Simulation summary

Compound & Case & Theory & Remark & Result \\
\hline
solid Cr(C7H8)(C7H5N) (C7H8 has SMILES Cc1ccccc1, C7H5N has SMILES N#Cc1ccccc1) & molecular crystal, space group Pbca, Z = 8 & rev-vdW-DF2 & this method missed its lab check on differences between like compounds; melting and decomposition are ignored; this method overstates metal-organics' vapor pressures, on average over tenfold; this functional's sublimation energies depend on the pseudopotentials & log₁₀(P$_{sat}$/Pa) at 25 °C -2.9; log₁₀(P$_{sat}$/Pa) at 75 °C -0.3; log₁₀(P$_{sat}$/Pa) at 125 °C 1.7; log₁₀(P$_{sat}$/Pa) at 175 °C 3.2; temperature for a sublimation pressure of 1 Torr 410 K \\
solid V2(OiPr)8 & P$\bar{1}$ phase, molecular solid, 1 formula unit in each primitive cell & PBE0-D4//rev-vdW-DF2 & the same calculation in rev-vdW-DF2 missed its lab check on differences between like compounds; melting and decomposition are ignored; this method overstates metal-organics' vapor pressures, on average over tenfold & log₁₀(P$_{sat}$/Pa) at 0 °C 1.4; log₁₀(P$_{sat}$/Pa) at 25 °C 3.0; log₁₀(P$_{sat}$/Pa) at 50 °C 4.4; log₁₀(P$_{sat}$/Pa) at 100 °C 6.6; temperature for a sublimation pressure of 1 Torr 284 K \\
solid Ba(C5Me5)2(thf)2 & 4 formula units per primitive cell of the C2/c molecular crystal & r2SCAN-D4//rev-vdW-DF2 & the same calculation in rev-vdW-DF2 missed its lab check on differences between like compounds; melting and decomposition are ignored; this method overstates metal-organics' vapor pressures, on average over tenfold & log₁₀(P$_{sat}$/Pa) at 25 °C -8.7; log₁₀(P$_{sat}$/Pa) at 200 °C 1.9; log₁₀(P$_{sat}$/Pa) at 250 °C 3.6; log₁₀(P$_{sat}$/Pa) at 300 °C 5.0; temperature for a sublimation pressure of 1 Torr 479 K \\
solid Mn(C6H5O)(CO)3 (C6H5O has SMILES [O-]C=C1C=CC=C1) & molecular crystal, space group P21/c, 4 formula units per primitive cell & PBE0-D4//rev-vdW-DF2 & the same calculation in rev-vdW-DF2 missed its lab check on differences between like compounds; melting and decomposition are ignored; this method overstates metal-organics' vapor pressures, on average over tenfold & log₁₀(P$_{sat}$/Pa) at 25 °C 1.3; log₁₀(P$_{sat}$/Pa) at 75 °C 3.5; log₁₀(P$_{sat}$/Pa) at 125 °C 5.1; temperature for a sublimation pressure of 1 Torr 315 K \\
solid-phase Os(CO)4Cl2 & molecular crystal, space group C2/c, 2 formula units per primitive cell & r2SCAN+rVV10//rev-vdW-DF2 & the same calculation in rev-vdW-DF2 missed its lab check on differences between like compounds; melting and decomposition are ignored & log₁₀(P$_{sat}$/Pa) at 0 °C -3.0; log₁₀(P$_{sat}$/Pa) at 25 °C -1.5; log₁₀(P$_{sat}$/Pa) at 50 °C -0.1; log₁₀(P$_{sat}$/Pa) at 100 °C 2.0; temperature for a sublimation pressure of 1 Torr 377 K \\
solid Hf2(C6H15NSi)2(NMe2)4 (C6H15NSi has SMILES CC[Si]([N-2])(CC)CC) & molecular solid, P21/c, 2 f.u. per primitive cell, assumed isostructural with the titanium analogue & r2SCAN+rVV10//rev-vdW-DF2 & the same calculation in rev-vdW-DF2 missed its lab check on differences between like compounds; melting and decomposition are ignored & log₁₀(P$_{sat}$/Pa) at 25 °C -7.2; log₁₀(P$_{sat}$/Pa) at 125 °C -0.3; log₁₀(P$_{sat}$/Pa) at 175 °C 1.9; log₁₀(P$_{sat}$/Pa) at 225 °C 3.7; temperature for a sublimation pressure of 1 Torr 453 K \\
solid Cr(C12H18)(CO)3 (C12H18 has SMILES Cc1c(C)c(C)c(C)c(C)c1C) & molecular crystal, space group Pbca, Z = 8 & r2SCAN-D4//rev-vdW-DF2 & the same calculation in rev-vdW-DF2 missed its lab check on differences between like compounds; melting and decomposition are ignored; this method overstates metal-organics' vapor pressures, on average over tenfold & log₁₀(P$_{sat}$/Pa) at 25 °C -3.2; log₁₀(P$_{sat}$/Pa) at 125 °C 1.7; log₁₀(P$_{sat}$/Pa) at 175 °C 3.3; log₁₀(P$_{sat}$/Pa) at 225 °C 4.5; temperature for a sublimation pressure of 1 Torr 411 K \\
Os$_3$(CO)$_{10}$H$_2$(cr) & 2 formula units per primitive cell of the P$\bar{1}$ molecular crystal & r2SCAN+rVV10//rev-vdW-DF2 & the same calculation in rev-vdW-DF2 missed its lab check on differences between like compounds; melting and decomposition are ignored & log₁₀(P$_{sat}$/Pa) at 0 °C -4.3; log₁₀(P$_{sat}$/Pa) at 25 °C -2.4; log₁₀(P$_{sat}$/Pa) at 50 °C -0.8; log₁₀(P$_{sat}$/Pa) at 100 °C 1.7; temperature for a sublimation pressure of 1 Torr 384 K \\
solid Mn(hfac)2(C3H6O)2 (C3H6O has SMILES CC(C)=O) & molecular crystal, space group Cc, an ordered model of a disordered crystal & r2SCAN-D4//rev-vdW-DF2 & the same calculation in rev-vdW-DF2 missed its lab check on differences between like compounds; melting and decomposition are ignored; this method overstates metal-organics' vapor pressures, on average over tenfold; a very soft mode may overstate the entropy and pressure & log₁₀(P$_{sat}$/Pa) at 25 °C -3.5; log₁₀(P$_{sat}$/Pa) at 75 °C 0.1; log₁₀(P$_{sat}$/Pa) at 125 °C 2.8; log₁₀(P$_{sat}$/Pa) at 175 °C 4.9; temperature for a sublimation pressure of 1 Torr 384 K \\
Fe(C$_{11}$H$_{16}$N)$_2$(cr) & molecular lattice, space group P21212, primitive-cell Z = 2 & r2SCAN-D4//rev-vdW-DF2 & the same calculation in rev-vdW-DF2 missed its lab check on differences between like compounds; melting and decomposition are ignored; this method overstates metal-organics' vapor pressures, on average over tenfold & log₁₀(P$_{sat}$/Pa) at 25 °C -3.2; log₁₀(P$_{sat}$/Pa) at 150 °C 2.8; log₁₀(P$_{sat}$/Pa) at 200 °C 4.2; log₁₀(P$_{sat}$/Pa) at 250 °C 5.4; temperature for a sublimation pressure of 1 Torr 405 K \\
solid Mn2(C7H12N3)2(C5H5)2 (C7H12N3 has SMILES C1CN=C2[N-]CCCN2C1) & molecular crystal, space group P-1, 1 formula unit per primitive cell & PBE0-D4//rev-vdW-DF2 & the same calculation in rev-vdW-DF2 missed its lab check on differences between like compounds; melting and decomposition are ignored; this method overstates metal-organics' vapor pressures, on average over tenfold; the crystal's bond lengths may be wrong, to judge by measurements; a very soft mode may overstate the entropy and pressure & log₁₀(P$_{sat}$/Pa) at 25 °C -8.6; log₁₀(P$_{sat}$/Pa) at 200 °C 1.7; log₁₀(P$_{sat}$/Pa) at 250 °C 3.3; log₁₀(P$_{sat}$/Pa) at 300 °C 4.7; temperature for a sublimation pressure of 1 Torr 486 K \\
solid Al2(C5H10N)2H4 (C5H10N has SMILES C1CC[N-]CC1) & molecular crystal, space group P21/c, 2 formula units per primitive cell & r2SCAN+rVV10//rev-vdW-DF2 & the same calculation in rev-vdW-DF2 missed its lab check on differences between like compounds; melting and decomposition are ignored & log₁₀(P$_{sat}$/Pa) at 75 °C 0.6 \\
solid Fe(C14H14O) (C14H14O has SMILES CC(CC([O-])=C1C=CC=C1)c1cc[cH-]c1) & molecular lattice, space group P212121, primitive-cell Z = 4 & PBE0-D4//rev-vdW-DF2 & the same calculation in rev-vdW-DF2 missed its lab check on differences between like compounds; melting and decomposition are ignored; this method overstates metal-organics' vapor pressures, on average over tenfold & log₁₀(P$_{sat}$/Pa) at 25 °C -0.6; log₁₀(P$_{sat}$/Pa) at 75 °C 1.8; log₁₀(P$_{sat}$/Pa) at 125 °C 3.6; log₁₀(P$_{sat}$/Pa) at 175 °C 5.0; temperature for a sublimation pressure of 1 Torr 356 K \\